Simulation summary

Crystal & Symmetry & Case & Method & Remark & Result \\
\hline
clean NiSi(010) surface (indexed in Pnma with b as the shortest axis) & - & surface Si atom (bonded to 4 Ni and Si, and to N of the adsorbate; 0.1 Å above the adsorbate-free surface's top heavy atom; one of 2 alike) beside intact adsorbed Hf(NMe2)4, 0.44 nm⁻² coverage & PBEsol ΔSCF on r²SCAN+rVV10 geometries & its lab check passed, but had no case like this; the thin slab distorts; the surface is metastable, as it has a lower form; partly dissociated, with a bond stretched by over 18% & Si 2p3/2 core-level binding energy (CLBE, Fermi-level reference, aligned to one measured peak) 99.85 eV; ΔE$_B$(Si 2p3/2) relative to the substrate line 0.09 eV \\
tantalum disilicide & P6$_2$22 & N bound to the Si vacancy, nitrogen with 1 Si and 2 Ta in its coordination shell & DFT-r2SCAN & - & net Bader charge of nitrogen -1.77 e; Bader atomic volume of nitrogen 11.8 Å3 \\
pentatungsten trisilicide & I4/mcm & N at a vacancy of W near W on Si's site, replacing one 8h Si atom & RPBE + defect scattering theory & not checked against measurements; spin-orbit coupling would change it & average residual resistivity per at.% over crystal directions, dilute limit 89.6 μΩ cm per at.% \\
hexagonal La2O3 & P-3m1 & interstitial Al & G₀W₀@r²SCAN + r²SCAN relaxation energies & r2SCAN misplaces the host's 4f levels; a lower state may be missing; a charge may not be stable; the host's gap may be too narrow; the carriers probably lie mostly on the host's atoms; not converged with the cell's size; not checked against measurements & acceptor ionization energy (0/-) 4.96 eV \\
freestanding (001)-oriented antipolar Pbca ZrO$_2$ thin film with a thickness of 6 cation layers & - & indices w.r.t. 10.1×5.3×5.1 Å cell, O swapped for 2 F on both sides, 2× per side per 53 Å² & r²SCAN+rVV10 & not checked against measurements & cation interlayer relaxation Δd_1,2 vs. bulk (counted from the surface inward, top and bottom averaged) -2.6 %; cation interlayer relaxation Δd_2,3 vs. bulk (counted from the surface inward, top and bottom averaged) -0.2 %; cation interlayer relaxation Δd_3,4 vs. bulk (counted from the surface inward, top and bottom averaged) -0.3 % \\
copper & Fm$\bar{3}$m & solute element Zn at the (111)-oriented free surface, unreconstructed stepped (332) slab, type-B close-packed step edge with a triangular microfacet, terraces 11.7 Å across, terrace-adsorbed Zn in the fcc hollow position, 7.6 Å of step per adatom & DFT-PBEsol & - & Δz above the unrelaxed top layer of the terrace 1.86 Å; shortest zinc-copper distance 2.41 Å \\
alpha-aluminum(III) oxide & R$\bar{3}$c & $\mathrm{Mo_{Al}}$ defect, charge 0, spin 3/2, about C3 symmetry, nucleus: Mo with 6 O at 2.03 to 2.08 Å, part of the defect and with the most spin & DFT-HSE06 & transition-metal guests' couplings missed their lab check; the orbital term is left out, and may be large & ⁹⁵Mo Fermi-contact hyperfine constant 91.9 MHz; anisotropic ⁹⁵Mo hyperfine constant b (A∥ = a + 2b) -0.57 MHz \\
Ru(acac)3 adsorbed on Al-precovered Ru(10$\bar{1}$5) (5.9 Al/nm²) & - & 1.69 nm² cell, acac: acetylacetonate & optB88-vdW//rev-vdW-DF2 & the same calculation in rev-vdW-DF2 missed its lab check on clean surfaces & adsorption energy, with more negative values meaning stronger binding -2.88 eV \\
bixbyite In2O3 & Ia-3 & N on O's site next to a vacancy of In, on the In site with 6 O neighbours at a mean 2.19 Å, net spin 1 μB at charge +3 and 0 μB at charge +2 & HISS & it has rearranged away from the named sites; one charge is never the lowest (negative U); the same atoms are lower as another defect; such barriers missed their lab check, and real ones can be far lower & ΔE$_b$ for electron capture, q = +3 (classical, from potential energy curves along the configuration coordinate) 0.46 eV; ΔE$_b$ for e⁻ capture (Marcus), initial charge state +3 0.48 eV \\
bond-breaking step MoOCl$_4$* → MoCl$_4$* + O* on chlorine-precovered molybdenum (321), 7.2 Cl nm⁻² & - & in-plane cell area 1.11 nm² & r²SCAN+rVV10//rev-vdW-DF2 & the same calculation in rev-vdW-DF2 missed its lab check on clean surfaces' barriers; the layer rearranges into a higher form than its reference, and a lower one may exist; the clean surface's value is doubtful; further bonds break past the saddle & transition-state destabilisation relative to the clean surface, both energies referenced to the gas (positive = less stable) 3.86 eV \\
Si-doped GaP (F-43m, 6.25% of P sites substituted, 1.5×10²¹ cm⁻³) & - & neutral dopants in a periodic supercell, undoped r2SCAN lattice parameters, without SOC & DFT-r2SCAN & the same calculation in HSE06 missed its lab check & calculated band gap change of the undoped host at the same hole concentration in a jellium background 0.047 eV; optical effective mass of the undoped host with the same number of holes in a jellium background 0.488 m_0; unscreened intraband plasma energy ħω_p of the undoped host cell charged with an equal number of holes in jellium 2.09 eV \\
h-BN & P63/mmc & N on B's site next to a vacancy of B, at the measured lattice, charge +1, spin 1, about C2v symmetry, nucleus: N with 2 N at 1.36 to 1.39 Å, part of the defect and with the most spin, mean of 2 alike & DFT-HSE06 & - & ¹⁴N isotropic hyperfine coupling constant 18.4 MHz; dipolar hyperfine coupling T of ¹⁴N (A∥ = A$_{iso}$ + 2T) 18.2 MHz; ¹⁴N NQCC 4.45 MHz; EFG asymmetry parameter η 0.15; spin-up minus spin-down electron count in the atom's Voronoi cell 0.616 electrons; spin-up minus spin-down s occupation in the atom's PAW sphere 0.021 electrons \\